Calculated properties

ordered CaSe0.8Te0.2 [I4/m, tetragonal], (0 0 1) facet, 9.0 Å slab by DFT-PBEsol -> EA 2.76 eV